We ran vdW-DF-C09 on Y<sub>4</sub>AuZn<sub>2</sub>Al (R-3m) and found that its electronic density of states near the Fermi level (within about 0.2 eV) is 0.750 states/eV per atom.
When BaRhO2 (Cmcm) is calculated with DFT-r2SCAN, the electronic density of states near the Fermi level (within about 0.2 eV) is 0.456 states/eV per atom.
We ran DFT-PBEsol on HfZrCuIn (I4/mmm) (at 15 GPa) and found that its electronic density of states near the Fermi level (within about 0.2 eV) is 0.547 states/eV per atom.
We ran vdW-DF3-opt2 on VCo3Si4 (R3) and found that its electronic density of states near the Fermi level (within about 0.2 eV) is 0.906 states/eV per atom.
When Cu<sub>5</sub>In (C2/m) ((001) in-plane biaxial strain of +3%) is calculated with DFT-HSE06, the electronic density of states near the Fermi level (within about 0.2 eV) is 0.247 states/eV per atom, the elastic strain energy is 13.86 meV/atom and the average in-plane stress (tensile positive) is 5.100 GPa.
We ran DFT-PBEsol on IrCuAl2 (Cmme) and found that its electronic density of states near the Fermi level (within about 0.2 eV) is 0.083 states/eV per atom.
When VRu<sub>2</sub> (Immm) ((100) in-plane biaxial strain of +1.6%) is calculated with DFT-PBEsol, the electronic density of states near the Fermi level (within about 0.2 eV) is 1.384 states/eV per atom, the average electron speed at the Fermi level is 3.250 10⁵ m/s, the elastic strain energy is 10.53 meV/atom and the average in-plane stress (tensile positive) is 7.844 GPa.
We ran DFT-HSE06 on Mg<sub>4</sub>PdGa (I422) and found that its electronic density of states near the Fermi level (within about 0.2 eV) is 0.277 states/eV per atom, its C<sub>11</sub> is 67.19 GPa, its C<sub>12</sub> is 75.59 GPa, its C<sub>13</sub> is 34.08 GPa, its C<sub>33</sub> is 116.2 GPa and its C<sub>44</sub> is 30.99 GPa.
We ran DFT (LDA) on WRu<sub>2</sub>Pd (P4/mmm) and found that its electronic density of states near the Fermi level (within about 0.2 eV) is 0.563 states/eV per atom and its average electron speed at the Fermi level is 5.089 10⁵ m/s.
We ran rev-vdW-DF2 on TiP-type zirconium monoarsenide (applied [11-20]–[0001] shear of +5.4%) and found that its electronic density of states near the Fermi level (within about 0.2 eV) is 0.325 states/eV per atom, its elastic strain energy is 21.35 meV/atom and its shear stress σ<sub>s</sub> is 6.198 GPa.
When YScPt (P4/nmm) is calculated with DFT (LDA), the electronic density of states near the Fermi level (within about 0.2 eV) is 1.505 states/eV per atom.
When HfAu<sub>5</sub>Al<sub>4</sub> (P4/mmm) (keeping the HfIr<sub>5</sub>Al<sub>4</sub> lattice) is calculated with DFT-r2SCAN, the electronic density of states near the Fermi level (within about 0.2 eV) is 0.343 states/eV per atom.
We ran DFT (LDA) on TaAl<sub>5</sub> (P4/mmm) and found that its electronic density of states near the Fermi level (within about 0.2 eV) is 0.569 states/eV per atom.
We ran DFT-r2SCAN on BaCuGaSn2 (I4mm) and found that its electronic density of states near the Fermi level (within about 0.2 eV) is 0.324 states/eV per atom, its Drude ħω_p (rms average over x, y and z) is 5.220 eV, its free-carrier plasma energy in the ab plane is 5.885 eV, its free-carrier plasma energy in the c direction is 3.532 eV, its mean ρ<sub>0</sub> × λ over crystal directions is 16.67 10⁻¹⁶ Ω m² and its product of resistivity and electron mean free path in the ab plane is 13.47 10⁻¹⁶ Ω m².
We ran HSE03 on MgLaScCd (F-43m) and found that its electronic density of states near the Fermi level (within about 0.2 eV) is 0.954 states/eV per atom and its average electron speed at the Fermi level is 2.976 10⁵ m/s.
When KAgAsCl<sub>6</sub> (C2) is calculated with r²SCAN+SOC (remark: doubtful: the average over energy may be far from the value at the Fermi level itself, and can even change the other way), the electronic density of states near the Fermi level (within about 0.2 eV) is 0.581 states/eV per atom.
When PtNi<sub>5</sub> (P-6m2) ((0001) in-plane biaxial strain of -1.5%) is calculated with DFT-HSE06, the electronic density of states near the Fermi level (within about 0.2 eV) is 0.352 states/eV per atom, the spin polarization P close to the Fermi level is -36.92 % and the highest spin magnetic moment among all atomic sites is 1.153 μ_B.
We ran DFT-HSE06 on ZrMo<sub>2</sub>C (P6<sub>3</sub>/mmc) and found that its electronic density of states near the Fermi level (within about 0.2 eV) is 0.439 states/eV per atom.
When HfTiCSb (P-6m2) is calculated with r²SCAN+D3(BJ)-ATM+SOC, the electronic density of states near the Fermi level (within about 0.2 eV) is 0.534 states/eV per atom.
When Hf<sub>2</sub>ZnGa (Amm2) is calculated with DFT (LDA), the electronic density of states near the Fermi level (within about 0.2 eV) is 0.796 states/eV per atom and the average electron speed at the Fermi level is 3.832 10⁵ m/s.
We ran DFT-PBEsol on Ag<sub>4</sub>Al<sub>3</sub> (Immm) and found that its electronic density of states near the Fermi level (within about 0.2 eV) is 0.267 states/eV per atom.
We ran DFT (LDA) on MgHfAuZn (F-43m) and found that its electronic density of states near the Fermi level (within about 0.2 eV) is 0.357 states/eV per atom, its average electron speed at the Fermi level is 6.706 10⁵ m/s, its G<sub>VRH</sub> is 54.99 GPa, its polycrystalline Young's modulus (Hill) is 145.3 GPa, its C<sub>11</sub> is 172.6 GPa and its C<sub>12</sub> is 117.1 GPa.
We ran DFT-r2SCAN on BaIn2 (Imma) (-1.5% biaxial strain in the (001) plane) and found that its electronic density of states near the Fermi level (within about 0.2 eV) is 0.204 states/eV per atom, its elastic strain energy is 2.981 meV/atom and its average in-plane stress (tensile positive) is -0.982 GPa.
We ran DFT-HSE06 on CrFeB<sub>2</sub> (Amm2) and found that its electronic density of states near the Fermi level (within about 0.2 eV) is 0.236 states/eV per atom, its spin polarization P close to the Fermi level is 3.72 % and its highest spin magnetic moment among all atomic sites is 2.416 μ_B.
We ran DFT-r2SCAN on TiV<sub>3</sub> (P4/mmm) and found that its electronic density of states near the Fermi level (within about 0.2 eV) is 1.908 states/eV per atom and its average electron speed at the Fermi level is 3.148 10⁵ m/s.
When V<sub>2</sub>AlZn<sub>5</sub> (C222) is calculated with HSE12s, the electronic density of states near the Fermi level (within about 0.2 eV) is 0.271 states/eV per atom, the spin polarization P close to the Fermi level is -85.01 % and the highest spin magnetic moment among all atomic sites is 2.539 μ_B.
We ran DFT (LDA) on MoP<sub>2</sub> (molybdenum diphosphide) (Cmc2<sub>1</sub>) (uniaxial strain ε = -1.5% along [100]) and found that its electronic density of states near the Fermi level (within about 0.2 eV) is 0.167 states/eV per atom.
We ran DFT-HSE06 on HfTi<sub>2</sub>AlC<sub>4</sub> (Pmmm) and found that its electronic density of states near the Fermi level (within about 0.2 eV) is 0.292 states/eV per atom.
We ran DFT-PBEsol on ScNi<sub>2</sub>Ga<sub>2</sub> (I4/mmm) and found that its electronic density of states near the Fermi level (within about 0.2 eV) is 0.684 states/eV per atom.
When HfZrTiSe<sub>6</sub> (P312) (external pressure of 0.5 GPa) is calculated with rVV10, the electronic density of states near the Fermi level (within about 0.2 eV) is 0.161 states/eV per atom.
When La<sub>2</sub>Zn<sub>2</sub>Al<sub>4</sub>SiGe (Amm2) is calculated with optB86b-vdW, the electronic density of states near the Fermi level (within about 0.2 eV) is 0.520 states/eV per atom.
When NbVN<sub>2</sub> (P3m1) (keeping the NbAlN<sub>2</sub> lattice) is calculated with DFT-r2SCAN, the electronic density of states near the Fermi level (within about 0.2 eV) is 0.587 states/eV per atom, the average electron speed at the Fermi level is 2.821 10⁵ m/s, the Drude ħω_p (rms average over x, y and z) is 3.482 eV, the free-carrier plasma energy in the ab plane is 3.258 eV, the free-carrier plasma energy in the c direction is 3.891 eV and the mean ρ<sub>0</sub> × λ over crystal directions is 14.57 10⁻¹⁶ Ω m².